* AuAsO4 (C2/c, No. 15), temperature: 300: Boltzmann equation in PET-MAD, on a structure that the potential relaxed and DFT didn't lattice thermal conductivity in its best direction at 300 K by the Boltzmann equation in a learned potential 8.20 W/(m K), mean width of the phonons, as a share of their frequency, at 300 K by the Boltzmann equation in a learned potential 1.77 %, share of the lattice thermal conductivity that is tunnelling between modes at 300 K by the Boltzmann equation in a learned potential 4.04 %, share of the heat-carrying phonons' scattering that is by four-phonon collisions at 300 K by the Boltzmann equation in a learned potential 27.9 %, free path beyond which half of the heat is carried at 300 K by the Boltzmann equation in a learned potential 22.6 nm, lattice thermal conductivity along a at 300 K by the Boltzmann equation in a learned potential 8.16 W/(m K)